formula  case  theory  remark  thermodynamic transition level ε(-1/-2) relative to the 4H-SiC valence band maximum [eV]  thermodynamic transition level ε(-2/-3) relative to the 4H-SiC valence band maximum [eV]
silicon vacancy near the interface of SiO2 with the two polar faces of 4H-SiC in model 3  3.2 Å into 4H-SiC from interface 1 (Si face, (0001), 4H-SiC/SiO2), site bonded to 4 C  r2SCAN  one site in one model; the same calculation in HSE06 missed its lab check  1.58  2.43